{"compound": "ErNiO3 (erbium nickel oxide)", "space_group": "P2_1/c, monoclinic", "method": "r2SCAN+U", "energy of formation [eV per atom]": -2.56}
{"compound": "Ca5TaN5", "space_group": "Pbcm", "method": "r²SCAN", "energy of formation [eV per atom]": -1.31}
{"compound": "Cs2LiPuCl6 (cesium lithium plutonium chloride)", "space_group": "Fm-3m, cubic", "method": "r2SCAN+rVV10", "energy of formation [eV per atom]": -2.42}
{"compound": "ordered Ta0.5Nb0.5W7", "space_group": "Cmmm, orthorhombic", "method": "r²SCAN", "energy of formation [eV per atom]": -0.04}
{"compound": "Zr-Pd-Al compound ZrPd5Al4", "space_group": "P4/mmm, tetragonal", "method": "r²SCAN", "energy of formation [eV per atom]": -0.85}
{"compound": "NaLaI4", "space_group": "P2/m", "method": "r2SCAN+rVV10", "energy of formation [eV per atom]": -1.61}
{"compound": "Fr2SnI6 (francium tin iodide)", "space_group": "Fm-3m, cubic", "method": "r2SCAN+rVV10", "energy of formation [eV per atom]": -1.06}
{"compound": "FrAgPS3", "space_group": "C2/m", "method": "r2SCAN+rVV10", "energy of formation [eV per atom]": -0.69}
{"compound": "Ra2SrCl6", "space_group": "Immm", "method": "r2SCAN+rVV10", "energy of formation [eV per atom]": -2.93}
{"compound": "Tl2AuBr5 (thallium gold bromide)", "space_group": "C2/m, monoclinic", "method": "r2SCAN+rVV10", "energy of formation [eV per atom]": -0.58}
{"compound": "PbCrReO6", "space_group": "P312", "method": "r2SCAN+U", "energy of formation [eV per atom]": -1.90}
{"compound": "SnBS3", "space_group": "P2_1/c, monoclinic", "method": "r2SCAN+rVV10", "energy of formation [eV per atom]": -0.40}
{"compound": "ScIn2VO6 (scandium indium vanadium oxide)", "space_group": "R3, rhombohedral", "method": "r2SCAN+U", "energy of formation [eV per atom]": -2.53}
{"compound": "Sr-Cu-Au-Sn compound Sr2CuAu6Sn", "space_group": "C2/m, monoclinic", "method": "r²SCAN", "energy of formation [eV per atom]": -0.45}
{"compound": "ordered Sc2Te0.5Se0.5", "space_group": "P2_1/m, monoclinic", "method": "r²SCAN", "energy of formation [eV per atom]": -0.97}
{"compound": "Zr-Pt-Al compound Zr2PtAl2", "space_group": "P4/mbm, tetragonal", "method": "r²SCAN", "energy of formation [eV per atom]": -0.86}